Li₂NaH₃ [P3̄m1], Ca incorporated on the Na sublattice, 1 in 9 | GGA-PBE | calculated largest energy gap near the Fermi level: 3.465 eV | calculated energy gap between occupied and unoccupied states: 0.000 eV
NbHfO₄ [P4̄m2], Bi incorporated on the Nb sublattice, 1 in 4 | GGA-PBE (remark: doubtful) | density of states N(E) averaged over approximately EF ± 0.4 eV: 0.291 states/eV per atom